Calculated properties

Crystal  Symmetry  System  Method  Remark  Result
ScCu2Si  Cmcm  -  WC  doubtful: it includes the strain energy of another functional's geometry  ΔHf -0.49 eV/atom
intermetallic LaSc2Ni  P4/mmm, no. 123  (110) face, 11.4-Å-thick slab  PBEsol  -  work function Φ 3.26 eV
intermetallic Co3PdNi3  I4mm, no. 107  -  r2SCAN  -  computed band gap Eg 0.00 eV
niobium tin selenide (Nb6SnSe8)  P-3, no. 147  substitutional bromine on the selenium site (6-fold site), substituted fraction x = 1/16  r2SCAN  -  ΔE_sub 1.09 eV
ordered In0.875Al0.125As  I-4m2, no. 119  substitutional tin on the indium site (site 2 of 2), substituted fraction x = 1/14  PBEsol  doubtful  ΔE_sub 0.69 eV
intermetallic Ni3Sn  P63/mmc, no. 194  substitutional iron on the tin site, substituted fraction x = 1/6  PBEsol  -  DOS within ~0.4 eV of EF 0.925 states/eV per atom; near-EF spin polarization -13.03 %; net spin magnetic moment per cell 4.785 μ_B; largest single-site spin moment (m_max) 3.031 μ_B
Ti2NiAl3  -  (10-10) film, about 9 Å thick (on the ordered crystal's own axes), with Pt for the outermost Al  HSE06  -  DOS within ~0.2 eV of EF 0.319 states/eV per atom; near-EF spin polarization 5.78 %; largest single-site spin moment (m_max) 1.056 μ_B
intermetallic Zr2PdAl3  R-3m, no. 166  -  HISS  -  DOS within ~0.4 eV of EF 0.587 states/eV per atom
zirconium tin selenide (ZrSn2Se6)  R-3, no. 148  -  rVV10  doubtful: it relaxed to a cell whose proportions differ from the given one's by over 8%  bulk modulus 34 GPa
tetragonal perovskite barium titanate  -  neutral oxygen vacancy (next to 1 Ti), 30-atom simulation cell  PBEsol  doubtful: the cells may differ in a second way, such as a distortion that only some of them made, so their differences needn't come from the stated change  maximum displacement of a host atom from its unrelaxed position 0.311 Å
Ba4N2HBr  R-3m, no. 166  -  r2SCAN  -  ΔHf -1.08 eV/atom
vanadium zinc nitride (V2ZnN)  R-3m, no. 166  neutral zinc vacancy, relative to the pure elements, supercell of 28 atoms  r2SCAN  -  formation energy 2.00 eV
palladium silver oxide (PdAgO2)  P2/m, no. 10  -  PBEsol  -  ΔHf -0.36 eV/atom
YV6Sn6  P6/mmm  Sb substituting for Sn (6-fold site), 1 in 18  r2SCAN  -  unit-cell edge length a 5.480 Å; c-axis length 9.196 Å; doped-site bond distance d_avg, averaged over the 6 nearest neighbours 2.770 Å; ΔV/V (per-atom volumes) -0.118 %
tantalum molybdenum carbide (Ta3MoC2)  P3m1, no. 156  neutral carbon vacancy (next to 3 Mo and 3 Ta), 24-atom simulation cell  AM05  -  DOS within ~0.4 eV of EF 0.515 states/eV per atom
Au4In3Sb  I4/mmm  neutral Au-on-Sb antisite, 32-atom cell  r2SCAN  -  avg. 1NN radial relaxation around the defect (+ outward, − inward) -0.057 Å; maximum displacement of a host atom from its unrelaxed position 0.084 Å
LaHI2  -  neutral La vacancy in a sheet, 64-atom cell  HSEsol  -  CBM depth below vacuum 5.37 eV
lanthanum ruthenium silicide (La2Ru5Si4)  Fmmm, no. 69  -  PET-OMat-S (machine-learned potential)  -  G_Hill 72.07 GPa; E_Hill 185.2 GPa; ν_VRH 0.285
scandium vanadium oxide (ScVO3)  R-3, no. 148  (11-20) face, 7.7-Å-thick slab  PBEsol  -  E_surf 1.39 J/m2
intermetallic Sc5ZrIn4  P4/mmm, no. 123  -  LDA  -  DOS within ~0.2 eV of EF 0.851 states/eV per atom
lithium uranium nitride (Li2UN2)  P-3m1, no. 164  (11-20) face, 3.4-Å-thick slab  r2SCAN  -  CBM depth below vacuum 2.05 eV
nickel copper germanide (Ni6CuGe)  P-6m2, no. 187  -  N12  -  DOS within ~0.4 eV of EF 1.275 states/eV per atom; near-EF spin polarization -20.15 %; largest single-site spin moment (m_max) 0.210 μ_B
intermetallic Zr3Ti2Ir3  P63/mcm, no. 193  substitutional iron on the iridium site, 16.7% Fe substitution  PBEsol  -  DOS within ~0.4 eV of EF 0.995 states/eV per atom
Ga3AlPAs3  P3m1  (11-20) surface, 4.0 Å film  r2SCAN  -  E_vac − E_VBM 5.86 eV
zirconium platinum germanide (Zr2PtGe2)  P4/mbm, no. 127  (100) face, 13.1-Å-thick slab  BEEF-vdW  -  computed band gap Eg 0.00 eV
Po3Se  Im-3m  -  PET-MAD-S 1.6 (machine-learned potential)  -  polycrystalline shear wave velocity 0.975 km/s; θD from the mean sound velocity 102.5 K
lithium thallium bismuth chloride (Li2TlBiCl6)  R-3, no. 148  substitutional zinc on the lithium site, substituted fraction x = 1/6  DD-RSH-CAM  doubtful  computed largest energy gap near the Fermi level 3.014 eV
intermetallic VPd3  Pm-3m, no. 221  substitutional germanium on the palladium site, substituted fraction x = 1/24  PBEsol+DMFT  -  largest persistent d-electron local moment in the paramagnet 2.141 μ_B; max. d-shell μ_inst 2.646 μ_B
intermetallic Mo3Rh5  Amm2, no. 38  substitutional tungsten on the molybdenum site (site 3 of 3), substituted fraction x = 1/12  HSE06  -  ΔE_sub -0.03 eV
copper indium telluride (CuInTe2)  Pmn21, no. 31  substitutional cadmium on the copper site, substituted fraction x = 1/8  PBEsol  doubtful  ΔE_sub -0.05 eV
intermetallic Ir4Co  R-3m, no. 166  -  r2SCAN  -  min. optical phonon freq. at Γ (imag. as negative) 69.71 cm⁻¹
cesium nickel bromide (Cs2NiBr5)  I4mm, no. 107  (100) face, 11.3-Å-thick slab  HSE06  doubtful: it includes the strain energy of another functional's geometry  E_surf 0.10 J/m2